Computed values

Crystal  Symmetry  System  Functional  Remark  Electron effective mass [m_e]
Cs2HgSe2  Pbam, orthorhombic  -  PBE  -  0.41
BN  P-6m2  +4.5% biaxial strain in the (0001) plane  r2SCAN  doubtful  0.81